First-principles data

| crystal | space group | system | theory | remark | electron affinity [eV] | measured |
|---|---|---|---|---|---|---|
| ceria (CeO2) | - | (111) face, 12.5-Å-thick slab | DFT (r2SCAN) | - | 4.41 | CeO2 (Fm-3m): electron affinity 4 eV (from conduction band minimum versus vacuum) |
| monoclinic Mg2Cd3Se2Te3 | #8 | (010) face, 6.7-Å-thick slab | DFT (r2SCAN) | - | 3.46 | - |
| tetragonal GaAlBi2 | #122 | (110) face, 4.5-Å-thick slab | hybrid DFT (HSE06) | - | 3.48 | - |
| monoclinic Mo3S3SeTe2 | #8 | 2D sheet, thickness 1 layer | HSE12s | doubtful | 3.39 | - |